Calculated properties

Al3Ni2 in P-3m1, randomly distributed Ni vacancies, 30% of Ni sites, equivalent to 12.0 per 100 total lattice sites by PBEsol -> shortest Ni–Ni distance 2.57 angstrom, d_min(Ni–Al) 2.33 angstrom, shortest Al–Al distance 2.60 angstrom